Calculated properties

## boundary diffusion of O along the commensurate (coincidence) Ir(111)/3C-SiC(111) interface, Si termination, commensurate 4:3 interface supercell, rotated 30°, SiC strained 1.9%/1.9%
GGA-PBEsol results
remark: the same calculation in r2SCAN missed its lab check; an idealized interface
E_seg relative to the most stable bulk Ir site (negative = bound): -2.57 eV

## N diffusion along the Ir Σ5(001) twist GB (fcc)
GGA-PBEsol results
remark: the same calculation in r2SCAN missed its lab check
E_seg relative to the most stable bulk Ir site (negative = bound): -1.70 eV

## diffusive transport of nitrogen along the Ir(111)/TiN(111) coincidence interface (TiN terminated by Ti), commensurate 16:13 interface supercell, rotated 13.9°, TiN strained 0.8%/0.8%
RPBE results
remark: the same calculation in r2SCAN missed its lab check; an idealized interface
E_seg relative to the most stable bulk Ir site (negative = bound): -2.42 eV